Computed values

* L10 CoPt [P4/mmm], (110) surface, 7.5 Å film: DFT-PBEsol work function 5.20 eV
* NiAs-type CrTe(10-10) surface [P63/mmc, hexagonal], 10.5 Å film: DFT-PBEsol work function 4.55 eV